Zr2PSe2 (R-3m, No. 166) by vdW-DF-cx → theoretical band gap 0.00 eV
CaLaMg (P4/nmm, No. 129) by r2SCAN+rVV10 → volume 33.9 Å³ per atom
TlGaSe2 (I4/mcm) by G0W0 with spin-orbit coupling → theoretical band gap 1.35 eV; vs experimental value: TlGaSe2 (C2/c): band gap = 1.93 eV (indirect)
HfZn3 (P63/mmc) by DFT-r2SCAN → formation energy -0.23 eV per atom
tin(IV) oxide (SnO2) (Pbcn, No. 60) by DFT-HSE06 → theoretical band gap 3.08 eV; vs experimental value: SnO2 (rutile, P42/mnm): band gap = 3.7 eV (0 K)
Pd5ZnS (P4/mmm, No. 123), (001) slab, slab: large by RPBE → adsorption energy of OOH by RPBE 4.18 eV
Ba6Mo3SeO18 (R3) by DFT-HSE06 → theoretical band gap 4.32 eV
double perovskite strontium nickel tungstate (I4/m, No. 87) by r2SCAN+U → energy of a vacancy of O in a face 4.46 eV
HgSnB4C16N16 (P-3m1) by HSE06+D3 → theoretical band gap 4.71 eV
Ga2Te3 (Cc) by DFT-HSE06 → theoretical band gap 1.37 eV; vs experimental value: Ga2Te3 (sphalerite, F-43m): band gap = 1.35 eV (298 K)
HfZr2C3 (P-3m1) by DFT (LDA) → formation energy -0.96 eV per atom
Pt7CdGe2 (I4/mmm, No. 139) by DFT-r2SCAN → volume 16.4 Å³ per atom
Rb3GeSe3 (C2/c, No. 15), (20-1) slab by r2SCAN+rVV10 → surface energy 0.40 J/m²
CuPt5Se8 (F-43m, No. 216), (111) slab, another cut by DFT-r2SCAN → surface energy 0.57 J/m²
kesterite Ag2ZnSiSe4 by r2SCAN+rVV10 → surface energy of the lowest termination of (001) 0.495 J/m², work function of the lowest termination of (001) 5.83 eV
Ca3V2O7 (Cmc21, No. 36), (010) slab by r2SCAN+U (remark: with the H2O split) → adsorption energy of H2O on a metal or metalloid ion -1.59 eV, adsorption energy of CO on a metal or metalloid ion less that of H2O 1.30 eV
PrBeN (Cmcm, No. 63) by DFT-r2SCAN → formation energy -1.06 eV per atom
Tb2MgNi2Cd2 (Cmmm, No. 65) by DFT-r2SCAN → bulk modulus 66 GPa
Ag16Mg7CdO32 (I-4, No. 82) by DFT-r2SCAN → volume 11.6 Å³ per atom
CaNi7O12 (Im-3, No. 204), (110) slab by DFT-r2SCAN → surface energy 1.63 J/m²
BeGeN2 (Pna21, No. 33), (010) slab, against: GaN by r2SCAN+rVV10 → semilocal ionisation energy 6.45 eV, semilocal electron affinity 2.31 eV
Ta8Rh (R-3, No. 148) by DFT-r2SCAN → bulk modulus 213 GPa
matlockite-type lead bromide fluoride, (110) slab by r2SCAN+rVV10 (remark: about 0.7 eV less on a face of like energy) → semilocal ionisation energy 6.62 eV, semilocal electron affinity 3.65 eV
Fe4Co (I4/m, No. 87), (231) slab by DFT-r2SCAN → work function 4.36 eV